Formula	Space group	System	Theory	G0W0 quasiparticle weight at the Fermi level (r2SCAN starting point)	G0W0 band narrowing at the Fermi level (r2SCAN starting point) [%]	G0W0 occupied bandwidth (r2SCAN starting point) [eV]
Hf2CN	P4/mmm	start: r²SCAN	G0W0@r²SCAN	0.75	-5	8.47
TiAl3-type TaPt3	-	start: r²SCAN	G0W0@r²SCAN	0.72	8	10.59
Na2ZnGa3F12	P-1	start: r²SCAN	G0W0@r²SCAN	0.59	-5	1.73
orthorhombic ZrPdPt2	Cmcm, no. 63	start: r²SCAN	G0W0@r²SCAN	0.72	8	8.90
tetragonal Cu3AlS4	I-42m, no. 121	start: r²SCAN	G0W0@r²SCAN	0.58	15	2.02
Ba5SnBr4	I4/m	start: r²SCAN	G0W0@r²SCAN	0.65	2	1.85
orthorhombic Sr2AuSi3	Fmmm, no. 69	start: r²SCAN	G0W0@r²SCAN	0.70	-4	8.17
tetragonal dimolybdenum nitride	-	start: r²SCAN	G0W0@r²SCAN	0.72	3	8.93
cubic Ba2HfNbO6	Fm-3m, no. 225	start: r²SCAN	G0W0@r²SCAN	0.60	12	0.55
monoclinic K2SnNb3O8F	Cm, no. 8	start: r²SCAN	G0W0@r²SCAN	0.60	8	0.69